{"compound": "perovskite-type CaTiO3 containing 4 K on Ca sites and 4 Ta on Ti sites per 8 formula units", "system": "one quasi-random cell, stress-free", "method": "LDA", "remark": "not checked against measurements; the perovskite cell's tilts and polarity may come from its cation order", "energy with respect to 0.5 CaTiO3 + 0.5 KTaO3 in their perovskite phases [meV per formula unit]": 188.9}